formula & system & functional & remark & result \\
\hline
gas-phase dissociative electron attachment e⁻ + Y(NHMe)3 → Y(NHMe)2 + NHMe⁻ & - & PBE0-D3(BJ)//ωB97X-D3(BJ) & not checked against measurements & thermochemical threshold energy at 0 K 3.36 eV \\
V_O in a-In-Ga-Zn-O (In:Ga:Zn = 2:1:1) & avg. over sites & HSE06 + transition-state theory with r2SCAN prefactors & a learned potential made the glass; not checked against measurements; leaves out hops that are too fast for the theory, which lowers the mean & log10 of the lowest-barrier hop's rate per second (charge +2, the vacancy moves, at 250 °C) 6.8; log10 of the lowest-barrier hop's rate per second (charge +2, the vacancy moves, at 400 °C) 8.2 \\
amorphous phase of In-Ga-Zn-O with 5:1:6 cation stoichiometry & Ga atom (bonded to 4 O; 2.58 Å from the defect) at interstitial H (charge +1; as a hydroxyl; nearest metals Zn at 2.4 Å, Ga at 2.6 Å, Zn at 2.6 Å, Zn at 2.7 Å and In at 2.8 Å) & r²SCAN & not checked against measurements; a learned potential made the glass; without the cell's charged background, about 0.2 eV higher per unit of positive charge; with the core hole its sign may differ & initial-state Ga 1s binding-energy shift (relative to its element's mean in the defect-free film) -0.09 eV; initial-state Ga 1s binding-energy shift (relative to the same atom without the defect) 0.09 eV \\
clean Al(111) + 3.6 F/nm² & recoil ejection of AlF from the surface, AlF given a 5.645 eV kick as a whole normal to and out of the surface, 3 Al-Al and 2 Al-F bonds to the surface, Al lying 1.57 Å below the top atom, 0.83 nm² lateral cell, 0 K, one MD run & r2SCAN molecular dynamics & - & magnetic moment within the AlF's atomic spheres (at 12.34 fs) 0.00 μB; magnetic moment within the AlF's atomic spheres (at 24.54 fs) 0.00 μB; magnetic moment within the AlF's atomic spheres (at 40.47 fs) 0.23 μB; magnetic moment within the AlF's atomic spheres (at 69.89 fs) 0.00 μB; magnetic moment within the AlF's atomic spheres (at 112.39 fs) 0.00 μB; magnetic moment within the AlF's atomic spheres (at 167.96 fs) 0.00 μB \\
β-ZrF4(-111) surface & reaction Zr* + 4 F* + 4 Zn(C2H5)2(g) → Zr vacancy + Zr(C2H5)4(g) + 4 ZnF(C2H5)(g) at a top Zr atom (originally bonded to 6 F), 1.80 nm² surface cell & RPBE//r2SCAN+rVV10 & r2SCAN+rVV10 missed its lab check on which materials etch & overall reaction energy per atom removed 5.75 eV \\
Y adatom on a free-standing h-BN monolayer with a 21.8° 5-7 grain boundary with N-N bonds & - & r2SCAN+rVV10 & not checked against measurements; the highest hop lies on one face, not in the crossing & barrier to pass through the sheet from its deepest site 3.43 eV \\
V_O defect in the vicinity of the interface between HfO2 and the In-terminated (001) surface of InP & 0.3 Å into the amorphous HfO2 from interface 1, the upper cation-terminated (001) face of InP against HfO2, at a site bonded to 1 Hf + 2 In & HSE06 & one site in one model; one charge is only metastable; includes a wider rearrangement of the stack; not converged with the cell's size; a lower structure may be missing; this method missed its lab check & transition level above valence band of InP (+2/+1) 2.03 eV; transition level below conduction band of InP (+2/+1) -0.71 eV; transition level above valence band of amorphous HfO2 (+2/+1) 3.79 eV; transition level below conduction band of amorphous HfO2 (+2/+1) 1.76 eV; transition level above valence band of InP (+2/0) 1.44 eV; transition level below conduction band of InP (+2/0) -0.12 eV \\
oxygen vacancy with incorporated sulfur near the interface between amorphous HfO2 and the amorphous InGaZnO4 beneath it & distance from interface 1 into the amorphous HfO2: 5.7 Å & TASK & one site in one model; a metastable level in HSE06; the passivant doesn't stay bonded at the defect; the defect moves or rebonds away from this site; includes a wider rearrangement of the stack; its depth differs with its charge; the same calculation in HSE06 missed its lab check & transition level above valence band of amorphous InGaZnO4 (+3/+2) 0.66 eV \\